Calculated properties

Task: estimate the HSE06 with spin-orbit coupling result for Ba2Mg4Bi3Sb [P3m1].
Answer: HSE06+SOC band gap 0.62 eV, VB-edge spin splitting Δv from HSE06 0.000 meV, HSE06 valence-band-edge Rashba constant 0.00 eV Å, conduction-band-edge spin splitting calculated with HSE06 2 meV, Rashba spin-orbit coupling parameter at the bottom of the conduction band in HSE06 0.22 eV Å and HSE06 single-axis weight of the spin polarisation at the bottom of the conduction band 100 %